When N2H4 adsorbed on bare Ta(110) (coverage 0.81 per nm², intact) is calculated with vdW-DF2, the shortest interfacial N-Ta bond, adsorbate N to substrate Ta is 2.43 Å.